| Formula | Symmetry | Case | Theory | Remark | Result |
|---|---|---|---|---|---|
| gas-phase oxidative addition of H2 to Ru(CO)4 to form RuH2(CO)4 | - | - | CCSD(T)//ωB97X-D3(BJ) | the same calculation in ωB97M-V missed its lab check on transition metals' reaction enthalpies | molar reaction enthalpy Δ_rH at T = 298 K -112.7 kJ/mol |
| a single P adatom on Cu(111) | - | - | r²SCAN+rVV10 | this method missed its lab check on barriers | hopping diffusion barrier E_hop along the lowest-barrier direction 0.074 eV |
| gas-phase reaction Ru(CO)4(PMe3) → Ru(CO)3(PMe3) + CO | - | - | ωB97M(2)//PBE0-D3(BJ) | this method missed its lab check | bond dissociation enthalpy at 298 K 152.4 kJ/mol |
| L12 Al3Zr(111) roughened by a half-monolayer strip of its own atoms between two straight steps | - | steps about 15.0 Å apart, 174 Å² surface cell | LAK + Boltzmann transport | the same calculation in r2SCAN missed its lab check on pure metals | diffusivity of surface scattering, 1 - p (0 if perfectly specular) 0.637; resistivity size-effect coefficient per surface, Δρ × t, thick-film limit, average over current directions 11.20 μΩ cm nm; (ρ − ρ_bulk)·t per surface of a thick film (current along [10-1], ∥ steps) 9.51 μΩ cm nm; surface-scattering resistivity × thickness per surface of a thick film, for transport across the steps along [1-21] 12.86 μΩ cm nm |
| bare RuAl(110) | - | etch step Cl2(g) → 2 Cl (each on 1 Al and 2 Ru) (Cl2 breaking its Cl-Cl bond), 1.00 nm² cell | RPBE//r²SCAN+rVV10 | not checked against measurements; its electronic state is in doubt; r2SCAN+rVV10's magnetism here may be an artefact | energy of the product relative to the separated reactants -3.50 eV |
| the reaction Rh(acac)(CO)2* + O* → Rh(acac)(CO)* + CO2* on Rh(211) | - | acac: acetylacetonate | harmonic transition-state theory on optB88-vdW//rev-vdW-DF2 | the same calculation in rev-vdW-DF2 missed its lab check on barriers; the path may rise further; only an estimate, as no saddle converged | log₁₀(k_1/s⁻¹), forward step, per site with θ = 1 for each adsorbed reactant, T = 200 °C -8.9; log₁₀(k_1/s⁻¹), forward step, per site with θ = 1 for each adsorbed reactant, T = 300 °C -5.2; log₁₀(k_1/s⁻¹), forward step, per site with θ = 1 for each adsorbed reactant, T = 400 °C -2.6; log10 of the backward rate constant in site⁻¹ s⁻¹ at 300 °C and unit coverages -0.5 |
| S substituting for Co at the Σ9 (221)[1-10] symmetric tilt grain boundary in fluorite CoSi2 | - | 2.36 solute atoms per nm² | LAK + Landauer transport | the same calculation in r2SCAN missed its lab check on pure metals' clean boundaries; the solute hardly binds there; the solute's site lies off the boundary plane; the solute changed the boundary's structure; may not be converged | additional specific resistance due to the solute 0.88 fΩ m²; resistance–area product (RA) 2.94 fΩ m²; 1 − T̄ (T̄ = mean electron transmission probability) 70.3 %; Landauer conductance per unit area 0.2393 ×10¹⁵ S/m² |
| sinoite (disilicon dinitride oxide) | - | pair made of a N monovacancy and O on the N site (V_N–O_N), charge +1, spin 1/2, about C1 symmetry, nucleus: Si with 1 O at 1.62 Å and 3 N at 1.71 to 1.73 Å, 3.0 Å from the atom with the most spin | r²SCAN on HSE06 geometries | this charge is never the stable one | net unpaired spin inside the atomic Voronoi polyhedron 0.007 electrons |
| alpha-quartz silica | No. 154 | pair made of the O self-interstitial and a H interstitial defect (O_i–H_i), charge 0, spin 1/2, about C1 symmetry, nucleus: O with 1 H at 0.98 Å and 1 Si at 1.95 Å, part of the defect and with the most spin | r²SCAN on HSE06 geometries | in a test radical the isotropic part was over 25% off the all-electron value | ¹⁷O hyperfine coupling (A_xx + A_yy + A_zz)/3 -88.8 MHz; anisotropic ¹⁷O hyperfine coupling constant b (A∥ = a + 2b) -117 MHz |
| clean TiN(100) surface | - | reaction [C4H9S]* + Hf(NMe2)4 → NMe2* + [C4H9S]Hf(NMe2)3 (Hf(NMe2)4 = tetrakis(dimethylamido)hafnium) at a full inhibitor layer of butanethiol (bound by BuSH → C4H9S* + ½ H2; 5.6 per nm²), 1.78 nm² cell | r²SCAN+rVV10 | not checked against measurements; from a constrained structure, not a true saddle; its electronic state is in doubt; the reference layer relaxed to a lower form | activation barrier from the adsorbed state 6.65 eV |
| gas-phase reaction Si(iPr)(OMe)3 → SiH(OMe)3 + propene | - | - | r²SCAN-D4//PBE0-D3(BJ) | not checked against measurements | ΔH^‡(298 K), single step 324.2 kJ/mol |
| clean NiO(100) surface | - | reaction Ni* + HfCl4(g) → [1 Hf in Ni's place, with 2 Cl adsorbed]* + NiCl2(g) at a top Ni atom (originally bonded to 5 O), 1.38 nm² cell | r²SCAN+rVV10 | not checked against measurements | energy of reaction for the conversion -1.46 eV |